Simulation summary

Crystal; Space group; Case; Method; Remark; Result
ordered Cd₀.₅Hg₀.₂₅Zn₀.₂₅S; Amm2, no. 38; -; PBEsol; -; computed smallest direct gap 0.633 eV
In₈NP₇; P4̄m2, no. 115; -; GFN1-xTB (tight binding); -; "GH 25.60 GPa; isotropic Young's modulus in the Voigt–Reuss–Hill (VRH) scheme 68.07 GPa; C11 106.3 GPa; C12 40.49 GPa; C13 54.39 GPa; C33 89.00 GPa"
Al₃Pd₂Y; P6/mmm, no. 191; -; HSE06; without LO-TO splitting; highest Γ-point phonon frequency 444 cm-1
HfTiMn4; F-43m; -; PBEsol+SOC; -; net spin moment 0.40 μB per atom
ordered Mg₀.₂₅Cd₀.₇₅S; P4̄3m, no. 215; -; DD-PBE0; -; computed E_gap 2.97 eV
Al₂N₄ScY; R3m, no. 160; -1.6% biaxial strain in the (10-10) plane; PBEsol on HSE06 bands+SOC; -; "300 K electron mobility averaged over x, y and z 349.5 cm² V⁻¹ s⁻¹; electron mobility μn (avg. in strained plane, T = 300 K) 362.6 cm² V⁻¹ s⁻¹; electron mobility μ⊥ (perpendicular to the strained plane, T = 300 K) 323.3 cm² V⁻¹ s⁻¹; hole mobility at 300 K averaged over x, y and z 302.4 cm² V⁻¹ s⁻¹; in-plane averaged hole mobility μh (strained plane, T = 300 K) 353.6 cm² V⁻¹ s⁻¹; mobility of holes along the normal to the strained plane at T = 300 K 200.2 cm² V⁻¹ s⁻¹"
CuIn₂Pd₅; I4/mmm, no. 139; -; WC; doubtful; density of states within about 0.2 eV of the Fermi energy 0.443 states/eV per atom
OsB2; P63/mmc; -; PET-OMAD-S (machine-learned potential); -; frequency of the lowest Γ-point optical mode (negative values denote imaginary frequencies) 131.1 cm-1